With DFT (PBE), we obtain for CrN4NbTa2 (space group P3m1) (ε_biax = -1.5% in the (11-20) plane) a volume of 12 A^3/atom.